Simulation summary

Calculations on an O vacancy near the interface of amorphous Al2O3 on amorphous InGa3Zn2O8 (4.9 Å into the amorphous InGa3Zn2O8 from interface 1, at a site bonded to 1 Ga + 1 In + 1 Zn) with r2SCAN (remark: one site in one model; one charge is only metastable; the glass itself may hold the carrier; the same calculation in HSE06 missed its lab check) yield a (+1/0) charge transition level above the a-InGa$_3$Zn$_2$O$_8$ VBM of 1.82 eV.

Calculations on near-interfacial V_O defect containing 2 added H atoms, a-HfO$_2$ on a-InGa$_3$Zn$_2$O$_8$ (2.5 angstroms inside the InGa$_3$Zn$_2$O$_8$ (amorphous) from interface 1) with HSE06 (remark: one site in one model; one charge is only metastable; the glass itself may hold the carrier; this method missed its lab check) yield a (+1/0) charge transition level above the a-InGa$_3$Zn$_2$O$_8$ VBM of 3.05 eV.